DFT results

Q: What does r2SCAN with half a core hole give for an O atom (neighbours Ga at 1.89 Å (which has 4 O), In at 2.03 Å (4 O), Zn at 2.09 Å (4 O); 2.01 Å from the defect) at an O vacancy (charge 0; the missing O was bonded to 1 In, 2 Ga and 1 Zn; nearest metals Zn at 1.7 Å, Ga at 1.8 Å, Ga at 1.9 Å, In at 2.5 Å and Zn at 3.7 Å) in underdense amorphous InGaZnO4 of density 5.24 g/cm³ (remark: such values missed their lab check; a learned potential made the glass)?
A: The shift of the onset of the O K-edge absorption (relative to the same atom without the defect) is 0.08 eV and the shift of the centroid of the O K-edge absorption (relative to the same atom without the defect) is -0.35 eV.